DFT results

When AlCr3VSe8 (space group R3m) is calculated with HSE06, the computed band gap is 0.25 eV.
We ran HSE06 on Na3ScPu2Te6 (space group C2/m) and found that its computed band gap is 1.67 eV.
We ran HSE06 on FrCl3 (space group Pnma) and found that its computed band gap is 3.81 eV.
When Y6CoSn2 (space group Imm2) is calculated with r²SCAN, the computed band gap is 0.00 eV.
When Mg3Sc4Se8 (space group C2/m) is calculated with HSE06, the computed band gap is 0.00 eV.
When Tl2PtBrCl5 (space group I4mm) is calculated with HSE06, the computed band gap is 2.34 eV.
We ran HSE06 on K2Hg(NO3)2 (space group C2/m) and found that its computed band gap is 4.05 eV.
When Zr2O (space group Pnnm) is calculated with r²SCAN, the computed band gap is 0.00 eV.
We ran r²SCAN on SrAu5Al2 (space group Immm) and found that its computed band gap is 0.00 eV.
When C10H5BrO3 (space group P-1) is calculated with HSE06, the computed band gap is 3.51 eV.
We ran HSE06 on HgIn2F2 (space group I4/mmm) and found that its computed band gap is 0.00 eV.
We ran HSE06 on Nb2N3 (space group Pnma) and found that its computed band gap is 0.00 eV.
When LaYMgAl (space group F-43m) is calculated with r²SCAN, the computed band gap is 0.00 eV.
When Y3AuSe2 (space group Immm) is calculated with HSE06, the computed band gap is 0.00 eV.
We ran r²SCAN+rVV10 on NaZnInCl6 (space group P-31c) and found that its computed band gap is 4.27 eV.
When K2LiNbO4 (space group P2_1/c) is calculated with HSE06, the computed band gap is 5.94 eV.